Calculated properties

Within r²SCAN, a (001)-cut slab of NbGe (ca. 10 Å thick, outermost niobium exchanged for manganese) is found to have a density of states within about 0.2 eV of the Fermi level of 0.529 states/eV per atom, a spin polarisation near the Fermi level of 6.56 % and a largest spin moment on one atom of 4.037 μB.